Calculated properties

compound, symmetry, functional, atomic volume [A^3/atom]
tetragonal Zr₃Cu₂, "I4/mmm, No. 139", HSE06, 19